PBE0-D3(BJ)//ωB97X-D3(BJ) gives dissociative electron ionisation of an isolated Co(CO)(NO)(N2) molecule into Co(CO)(NO)⁺, neutral N2 and 2 outgoing electrons (remark: not checked against measurements) a 0 K thermochemical threshold energy of 8.09 eV. DFT-LDA gives wurtzite AlN with 16.7% Yb on the cation sublattice (zero stress, one Al40Yb8N48 special quasirandom structure (SQS)) a piezoelectrically stiffened longitudinal sound velocity along the c axis of 8.05 km/s. B3LYP-D4/C-PCM gives the second intermediate species formed as H3PO4 splits the indium–phosphorus bond of InCl2(H2O)-PH2 (a cluster mimicking InP) in aqueous solution (3 further explicit waters, etchant at 1 mol/L, a path on which the metal first binds the new group; at this point: with the bond whole and a new group other than water on the metal) an In–P distance to the leaving group of 2.677 Å. rev-vdW-DF2 predicts that the reaction Ru(acac)2(CO)2* → Ru(CH3C(O)CHC(CH2)O)(acac)(CO)2* + H* on Ru(0001) precovered with 15.7 Si per nm² (1.59 nm² cell, acac: acetylacetonate) (remark: this method puts whole depositions too far uphill; an adsorbed state may be short-lived; the search may have missed a lower arrangement of the layer) has a reaction energy E_rxn, non-interacting separate adsorbates of -2.30 eV. r2SCAN+rVV10//rev-vdW-DF2 gives CH3CNCH2(ads) → CH2CNCH2(ads) + H(ads) on NiSi(111) with mixed Ni/Si termination (remark: not checked against measurements; the surface itself rearranges) a reaction energy E_rxn, non-interacting separate adsorbates of -0.33 eV. LAK on r2SCAN geometries gives a Zn atom (bonded to 5 O at 1.93 to 2.39 Å) in low-density non-crystalline InGaZnO4 (mass density 5.24 g/cm³) (quenched sample no. 2, free of defects) (remark: such values missed their lab check; a learned potential made the glass) a ⁶⁷Zn NQCC (C_Q) of -24.9 MHz. transition-state theory on r2SCAN+rVV10 (no better than guessing on published processes) predicts that the initial uptake of tetrakis(ethylmethylamido)hafnium after the inhibitor acetylacetone (enol) (100 Pa; a layer with a one-molecule gap in each cell wherever it stays) on bare Cu(111) surface relative to amorphous SiO2 with 4.1 OH nm⁻² (P_prec = 10 Pa) (remark: this method missed its lab check on sticking probabilities; first steps on ideal surfaces, not a film's selectivity; one patch of a glass that a learned potential made; the limits are for a further step that takes 1 s or no time; the slab has a lower form; this approach missed its lab check on selectivity; uptake on Cu(111) is rough; uptake on SiO2 may be too high) has a lower bound on log10(r_uptake on Cu(111) / r_uptake on SiO2) at 150 °C of -6.7, a lower bound on log10(r_uptake on Cu(111) / r_uptake on SiO2) at 250 °C of -7.0, a lower bound on log10(r_uptake on Cu(111) / r_uptake on SiO2) at 350 °C of -7.1, a log10(uptake rate on Cu(111) / uptake rate on SiO2) at 150 °C, upper limit of 0.0, a log10(uptake rate on Cu(111) / uptake rate on SiO2) at 250 °C, upper limit of 0.0 and a log10(uptake rate on Cu(111) / uptake rate on SiO2) at 350 °C, upper limit of -0.1. r2SCAN on HSE06 geometries gives the Al_Si-Ni_i associate in c-Si (net charge 0, electron spin 1/2, roughly Cs local symmetry) a spin population summed over all Al atoms of 0.10 electrons, a spin population summed over all Ni atoms of 0.26 electrons and a spin population summed over all Si atoms of 0.64 electrons. r²SCAN predicts that Cd solute atom at an Hf lattice site near the I2 SF on (0001) of hexagonal Hf (P63/mmc, hexagonal) (remark: not checked against measurements) has a segregation energy at the site closest to the fault plane (negative = bound) of -0.328 eV. transition-state theory on r2SCAN+rVV10 gives the reaction SiH4(g) → SiH3* + H* (dissociative adsorption; SiH3 goes to the As atom and H to the Ga atom) at a threefold atom at the trench's edge and the dimer atom that it bears (bare Ga and bare As) on clean GaAs(001) β2(2×4) (surface cell area 2.55 nm²) (remark: this method missed its lab check on barriers) a lg(r/s⁻¹) per free surface site, gas → TS, 1 Torr, 400 °C of -2.7, a lg(r/s⁻¹) per free surface site, gas → TS, 1 Torr, 550 °C of -1.6, a lg(r/s⁻¹) per free surface site, gas → TS, 1 Torr, 700 °C of -0.9, a common logarithm of the rate constant in s⁻¹ for the adsorbed reactant to cross the barrier at 400 °C of 4.0, a common logarithm of the rate constant in s⁻¹ for the adsorbed reactant to cross the barrier at 550 °C of 5.4 and a common logarithm of the rate constant in s⁻¹ for the adsorbed reactant to cross the barrier at 700 °C of 6.3. CCSD(T)//ωB97X-D3(BJ) gives the gas-phase dissociative electron attachment e⁻ + SnMeF3 → SnMeF2 + F⁻ (remark: not checked against measurements) a 0 K thermochemical threshold energy of 1.64 eV. DD-RSH-CAM gives the Al_Ge defect in tetragonal ordered Ge0.25Si0.75 (P-4m2, tetragonal) (alloy with an ordered atomic arrangement) (remark: may be too deep; this method missed its lab check) a charge-state transition level (−1/0) referenced to the VBM of 0.22 eV and a charge-state transition level (−1/0) under the CBM of 0.67 eV.